Simulation summary

At the r²SCAN level, interstitial F in amorphous Ga2O3 (charge -1, as a fluoride ion, with F bonded to Ga at 1.92 Å, Ga at 1.92 Å) (remark: a learned potential made the glass) shows a highest defect-mode frequency in the harmonic, fixed-host approximation of 493 1/cm and a net atomic charge of that F from Bader analysis of -0.78 e.
At the HSE06 on r2SCAN geometries level, an In atom (bonded to 5 O; 3.88 Å from the defect) at interstitial H (charge -1; as H on metal; nearest metals Ga at 1.6 Å, Zn at 1.8 Å, Zn at 2.9 Å, Ga at 3.1 Å and Zn at 3.5 Å) in amorphous InGaZnO4 (remark: such values missed their lab check, which had only other elements; a learned potential made the glass; usually not the lowest form at this charge; includes a lasting rearrangement of the glass) shows a nuclear quadrupole interaction constant C_Q(¹¹⁵In) of 263 MHz.
At the r²SCAN level, an Cu atom occupying an W site in amorphous Ru46W28N26 (average over sites) (remark: not checked against measurements; a learned potential made the glass; only 2 sites gave a value) shows an E_sub with μ_Cu and μ_W set to the bulk elements of 1.35 eV.
At the r2SCAN+rVV10 level, a surface Hf atom (bonded to 6 O, and to F of the adsorbate; 1.9 Å below the adsorbate-free surface's top heavy atom) beside intact adsorbed CF4 on OH-terminated m-HfO2(-111) (terminal OH: 2.3 nm⁻², bridging OH: 2.3 nm⁻²) (at a coverage of 0.76/nm²) shows a smallest bond length d(Hf–O) of 1.98 angstrom, a largest bonded Hf–O distance of 2.24 angstrom and a distance from surface Hf to the bonded F atom of the adsorbate of 2.60 angstrom.
According to HSE06-D3(BJ)//r2SCAN+rVV10, the reaction O-H* + Ir(acac)3 → O-Ir(acac)2* + Hacac (first ligand exchange) on hydroxyl-covered α-Al2O3(0001) surface bearing 15.3 bridging OH groups nm⁻² (1.37 nm² simulation cell) (remark: r2SCAN+rVV10 missed its lab check on barriers; a higher saddle may lie on the way; a structure isn't fully relaxed; crowded by its periodic images) has a ΔETS with reactants at infinite separation as reference of 0.22 eV.
According to r2SCAN+rVV10, the reaction InCH3(g) → InCH3* (adsorption of a growth species) on clean GaAs(001)-β2(2×4) (2.55 nm² cell) (remark: not checked against measurements) has an adsorption energy E_ads (negative if bound) of -2.05 eV.
According to rev-vdW-DF2, the bond scission of adsorbed CH2CCHC that gives CHCCHC* and H* on iridium (111) (remark: this method missed its lab check) has an energy barrier for the surface reaction from the adsorbed initial state of 0.99 eV.
At the r2SCAN-D4//ωB97X-D3(BJ) level, the EI fragmentation SnF4(C2H4) + e⁻ → [C2H4]⁺ + SnF4 + 2e⁻ (gas phase) (remark: not checked against measurements) shows a thermochemical threshold Eth(0 K) of 10.59 eV.